DFT results

Calculations on a pair of neutral S and Ba atoms in vacuum (energies in the center-of-mass system, classical scattering by the repulsive branch of the lowest state identified) with scalar-relativistic PBE0 (remark: not checked against measurements) yield a σMT(E = 100 eV) of 4.77 Å², a σMT(E = 300 eV) of 2.82 Å², a σMT(E = 1000 eV) of 1.37 Å² and a σMT(E = 3000 eV) of 0.657 Å². Calculations on MoCl5 adsorbed on a full inhibitor layer of ethanol (bound by EtOH + OH* → C2H5O* + H2O; 3.4 per nm²), less one molecule per cell, on amorphous SiO₂ with 4.1 OH/nm² (surface cell area 1.45 nm²) with optB88-vdW//r²SCAN+rVV10 (remark: not checked against measurements; one patch of a glass that a learned potential made; the slab has a lower form) yield a molecular ΔE_ads (negative for binding) of -1.16 eV.